DFT results

trigonal zinc silicon nitride (space group No. 156) by DFT-PBEsol -> bulk elastic modulus 183 GPa
hexagonal Ca3Ag3P2Bi (space group No. 174) by DFT-PBE -> bulk elastic modulus 58 GPa